We ran PBEsol on HSE06 geometries on a complex of a Ga-on-As antisite defect and a Ga-on-As antisite defect (Ga(As)–Ga(As)) in cubic gallium monoarsenide (charge 0, spin 1, about Cs symmetry, nucleus: As with 4 Ga at 2.44 to 2.46 Å, 4.11 Å from the atom with the most spin, mean of 2 alike) (remark: the ground state is unsure; not a gapped ground state in this method; the isotropic part lacks core polarization; in a test radical the isotropic part was over 25% off the all-electron value) and found that its Fermi contact hyperfine constant of ⁷⁵As is 14.2 MHz and its ⁷⁵As dipolar hyperfine coupling A_dip (A∥ = A_iso + 2A_dip) is 6.46 MHz.